First-principles data

ZrPtSe3Te (P3m1), neutral Zr self-interstitial, 24-atom cell, from the pure elements by PBE+D3(BJ) → formation energy -1.4 eV
ScZnAlO4 (R3m), neutral O vacancy (next to 1 Al and 3 Zn), under -3% of biaxial strain in the (0001) plane (on the ordered crystal's own axes), 28-atom cell, from the pure elements by SevenNet-0 (machine-learned potential) → formation energy 4.1 eV
MgZnO2 (Cm), neutral Mg vacancy (site 3 of 4), 32-atom cell, from the pure elements by SevenNet-l3i5 (machine-learned potential) → formation energy 7.8 eV
GeSi2C2Sn (P3m1), neutral C vacancy (next to 4 Si), 24-atom cell, from the pure elements by AM05 (remark: doubtful: it includes the strain energy of another functional's geometry) → formation energy -0.9 eV
alpha-Ga2O3 (R-3c), neutral O interstitial, 40-atom cell, Ga-rich by GGA-PBEsol → formation energy 6.1 eV
CsCl-type LiHg, neutral Hg vacancy, 32-atom cell, Li-rich by SCAN (remark: doubtful: it includes the strain energy of another functional's geometry) → formation energy 0.0 eV
Ta2W2CN (P2/m), neutral W vacancy, 24-atom cell, from the pure elements by MACE-MPA-0 (machine-learned potential) → formation energy 2.3 eV
GaAl2AsSb2 (Cm), neutral Sb on the As site, 30-atom cell, from the pure elements by GGA-PBEsol → formation energy 0.5 eV
titanium monosilicide (TiSi) (Cmmm), neutral Ti vacancy, 32-atom cell, Ti-rich by MACE-MPA-0 (machine-learned potential) → formation energy 1.2 eV
InAlS3 (R3c), neutral Al self-interstitial, 30-atom cell, from the pure elements by GGA-PBE → formation energy 1.4 eV
InGa2Al2As5 (Cm), neutral Al vacancy (site 1 of 2), 30-atom cell, from the pure elements by PBEsol+D3(BJ) (remark: doubtful: it includes the strain energy of another functional's geometry) → formation energy 3.8 eV
germanium (Ge) (P4_32_12), neutral interstitial H, 24-atom cell, from the pure elements by r²SCAN (remark: doubtful: it includes the strain energy of another functional's geometry) → formation energy 1.0 eV
HfCoNiSi2 (C2/m), neutral Si vacancy (next to 1 Co, 3 Ni and 1 Si), 30-atom cell, from the pure elements by PET-OMat-S (machine-learned potential) → formation energy 2.5 eV
Ru5Si3 (Pbam), neutral Ru vacancy (next to 8 Ru and 6 Si), 32-atom cell, Si-rich by vdW-DF2 (remark: doubtful: it includes the strain energy of another functional's geometry) → formation energy 0.7 eV
tungsten mononitride (WN) (P6_3mc), neutral N vacancy, 36-atom cell, N-rich by GGA-PBE → formation energy 1.3 eV
Sn2GeSiO8 (Cmmm), neutral Sn vacancy, 24-atom cell, from the pure elements by WC (remark: doubtful: it includes the strain energy of another functional's geometry) → formation energy 9.4 eV